Computed values

Within RPBE, an As dangling bond, one As, one Ga and one In backbond, near the Al2O3/In0.5Ga0.5As(001) interface with As-terminated In0.5Ga0.5As (1.4 Å into the In0.5Ga0.5As from interface 2, the lower As-terminated (001) face of In0.5Ga0.5As against Al2O3, total charge 0, reaction: among the atoms of As• + HF, a step that breaks As-H and forms As-H) (remark: one path at one site in one model; a more direct path may be much lower; more than one step, with one saddle converged; not checked against measurements) is found to have an energy of the transition state relative to the neutral dangling bond alone and HF in the gas of 1.07 eV.
Within HSE06 (relaxed in HSE06), O interstitial in an amorphous Ga-Zn mixed oxide (Ga:Zn = 5:1 by moles of metal) (at a site where it rests at charge 0 as a peroxide ion, with O bonded to Ga at 1.90 Å, and O bonded to Ga at 1.92 Å, Ga at 2.01 Å) (remark: a learned potential made the glass; not checked against measurements, and a related check on crystals missed; one site in one model) is found to have a transition level below conduction band (0/-1) of 1.26 eV, a transition level below conduction band (-1/-2) of 1.99 eV, a transition level above valence band (0/-2) of 1.78 eV, a transition level above valence band (0/-1) of 2.14 eV and a transition level above valence band (-1/-2) of 1.41 eV.
aqueous [Ga(C2H4NO2)(H2O)4]²⁺ (octahedral, singlet, ligand bound by 1 amine N and 1 carboxyl O; ligand, in any protonation state: glycinate) was studied in B3LYP-D4/C-PCM with 12 explicit outer waters, where its mean bond length from Ga to the ligand's carboxyl O equals 1.956 Å, its mean bond length from Ga to the ligand's amine N equals 2.049 Å, its mean bond length from Ga to water equals 2.023 Å, its number of hydrogen bonds donated to the outer waters equals 10 and its number of hydrogen bonds accepted from the outer waters equals 3.
Within rev-vdW-DF2//r2SCAN+rVV10, (2,4-dimethylpentadienyl)(ethylcyclopentadienyl)ruthenium adsorbed on a full inhibitor layer of butanal (bound by butanal → C4H7O* + ½ H2; 3.8 per nm²) on bare Ru(0001) slab (1.57 nm² periodic slab model) (remark: not checked against measurements) is found to have a molecular adsorption energy (negative if bound) of -0.60 eV.
Within scalar-relativistic Hartree-Fock, an isolated pair of neutral Mg and Tl atoms (lowest electronic state found, relative to the separate atoms) (remark: not checked against measurements; lacks spin-orbit coupling, which matters here) is found to have an interaction energy (2.6 Å apart) of 0.386 eV and an interaction energy (2.8 Å apart) of 0.139 eV.
Within RPBE, interfacial Si in the Ru(0001)/N-TiN(111) coincidence interface (N-terminated TiN) (1.01 nm² of interface per solute atom, surface cell ratio 16:13, relative rotation 13.9°, residual TiN strain 0.3% / 0.3%) (remark: the same calculation in r2SCAN missed its lab check; an idealized interface, with no sites tried inside the TiN) is found to have a Rice-Wang change in the work of separation per solute atom (negative if embrittling) (solute on the TiN fracture surface) of -0.47 eV.
A Zn atom (neighbours O at 1.94, 1.94 and 2.00 Å; nearest metal Ga at 2.96 Å; 1.93 Å from the defect) at an O vacancy (charge +1; the missing O was bonded to 1 Ga and 2 Zn; nearest metals Ga at 1.8 Å, Zn at 1.9 Å, Zn at 2.6 Å, Zn at 2.8 Å and Zn at 2.9 Å) in amorphous Ga-Zn oxide (Ga:Zn = 1:5) was studied in DFT-r2SCAN (remark: a learned potential made the glass; this form is never the stable one in HSE06), where its net s spin on the atom (in its PAW sphere) equals 0.017 electrons, its net p spin on the atom (in its PAW sphere) equals 0.029 electrons and its net d spin on the atom (in its PAW sphere) equals 0.014 electrons.
Within harmonic transition-state theory on optB88-vdW//rev-vdW-DF2, the reaction HF* → F* + H* on Al-terminated θ-CuAl2(001) precovered with 10.9 F per nm² (periodic surface cell of 1.46 square nanometres) (remark: the same calculation in rev-vdW-DF2 missed its lab check on clean surfaces' barriers; the layer has a lower arrangement that the search missed; the barrier may be too high, as the path starts above the reactants' lowest state; the surface itself rearranges; counts from the reactant's rearranged layer; the top may be too high, as its layer is in a higher form than the reactant's; the search may have missed a lower arrangement of the layer; may include a further rebuilding of the surface; any barrier to entering the layer is left out; the saddle is mainly another motion than the bond's breaking) is found to have a log10 of the reaction probability per collision from the gas (300 °C, if the layer doesn't block it) of -2.0.
F(i) diffusion in cubic Mo in Im-3m (P_F2 = 1 bar, hypothetical dilute solution with compound formation suppressed) was studied in PBEsol + harmonic transition-state theory on rescaled r2SCAN geometries and vibrations (remark: not checked against measurements), where its log10 of the permeability in atoms/(m s) (100 °C) equals -8.1, its log10 of the permeability in atoms/(m s) (400 °C) equals 3.4 and its log10 of the permeability in atoms/(m s) (800 °C) equals 8.9.
Within transition-state theory on r2SCAN-D4//PBE0-D3(BJ), the gas-phase reaction SiH3Me + HF → SiH2MeF + H2 (remark: not checked against measurements; the barrier from the reactants' complex may be much higher) is found to have a log10 of the rate per molecule in s⁻¹ under 100 Pa of the co-reactant (200 °C) of -7.8, a log10 of the rate per molecule in s⁻¹ under 100 Pa of the co-reactant (300 °C) of -5.8 and a log10 of the rate per molecule in s⁻¹ under 100 Pa of the co-reactant (400 °C) of -4.4.
Within DFT-HSE06, triclinic RhBi2 (structure optimized with r2SCAN, axes chosen so that c > b > a) (remark: without dispersion, so weakly bound layers or chains may lie too far apart) is found to have a product ρλ of resistivity and mean free path (constant mean free path, from the conductivity's mean over directions) of 86.7 ×10⁻¹⁶ Ω m².
Interstitial O (O(i)) in rutile SnO2 in P42/mnm (charge +1, spin 1/2, about C1 symmetry, nucleus: Sn with 6 O at 1.96 to 2.11 Å, 2.11 Å from the atom with the most spin) was studied in PBEsol on HSE06 geometries (remark: the isotropic part lacks core polarization), where its isotropic ¹¹⁹Sn hyperfine coupling a equals 10.9 MHz and its axial ¹¹⁹Sn hyperfine coupling b (A∥ = a + 2b) equals -2.97 MHz.
Within LDA on rescaled PBEsol geometries, the [001] step on the (110) surface of cubic Ta in Im-3m (unreconstructed, monatomic step, from vicinal (750), terrace width 13.9 Å) (remark: the same calculation in r2SCAN+rVV10 missed its lab check) is found to have a step formation energy per period of 498 meV and a step formation energy per length of 152.8 meV/Å.
Within r2SCAN+rVV10//rev-vdW-DF2, the reaction Ti(N(CH3)2)2(NH2)Cl2* → Ti(N(CH3)2)2Cl2* + NH2* on N/Ti-terminated TiN(100) (remark: the same calculation in rev-vdW-DF2 missed its lab check) is found to have an activation barrier from the adsorbed reactant of 1.24 eV.
Within r2SCAN ΔSCF on r2SCAN+rVV10 geometries, a surface O atom (bonded to 2 Hf, and to Si of the adsorbate; level with the adsorbate-free surface's top heavy atom) beside the adsorbed product of the step SiMe3Cl → SiMe3* + Cl* on clean m-HfO2(-111) (areal coverage of 0.76 per square nanometer) (remark: its lab check passed, but had no case like this; the product may have lower forms) is found to have a core-level O 1s binding energy (from the vacuum level of the adsorbate-free surface, calibrated to one measured line) of 536.06 eV, a core-level O 1s binding-energy shift (relative to the substrate's own line) of 0.58 eV, an initial-state part of the O 1s shift (relative to the substrate's own line) of -0.03 eV and a final-state (screening) part of the O 1s shift (relative to the substrate's own line) of 0.61 eV.
Within r2SCAN+rVV10, the etch step (*Ge)(*Si)(*SiH)SiF + HF(g) + H2O(g) → (*Ge)(*SiH)SiF2 + *SiH + H2O(g) (HF breaking the Si-Si back bond, with H2O as the proton's relay; Ge in place of one of the site's Si neighbours) on Si(100)(2×1)-H, one H atop each dimer atom (in-plane supercell area: 1.18 nm2) is found to have a length of the new Si-F bond in the product of 1.60 Å and a length of the new Si-H bond in the product of 1.49 Å.